Formula, Symmetry, Method, Result
Mg₆AuAl₂, P6̄2m, DFT (r2SCAN), ωp 5.31 eV; rms electron group velocity at EF 7.45 ×10⁵ m/s; product of electrical resistivity ρ and carrier mean free path λ 14.1 ×10⁻¹⁶ Ω m²; lowest Drude plasma frequency 4.82 eV; max. plasma freq. 6.17 eV; resistivity–mean free path product along the best axis 11.5 ×10⁻¹⁶ Ω m²
Sr2YbReO6, Fm-3m, DFT (r2SCAN), ωp 1.59 eV; rms electron group velocity at EF 1.62 ×10⁵ m/s; product of electrical resistivity ρ and carrier mean free path λ 35.5 ×10⁻¹⁶ Ω m²; charge-current spin polarization Pj 100 %
SrCaBi₄, Pm, r2SCAN+rVV10, ωp 4.55 eV; rms electron group velocity at EF 9.17 ×10⁵ m/s; product of electrical resistivity ρ and carrier mean free path λ 24.6 ×10⁻¹⁶ Ω m²; lowest Drude plasma frequency 1.61 eV; max. plasma freq. 5.56 eV; resistivity–mean free path product along the best axis 17.1 ×10⁻¹⁶ Ω m²
Sr₄NiRuO₈, Cmmm, r2SCAN+U, ωp 0.60 eV; rms electron group velocity at EF 1.56 ×10⁵ m/s; product of electrical resistivity ρ and carrier mean free path λ 267 ×10⁻¹⁶ Ω m²; lowest Drude plasma frequency 0.14 eV; max. plasma freq. 0.78 eV; resistivity–mean free path product along the best axis 168 ×10⁻¹⁶ Ω m²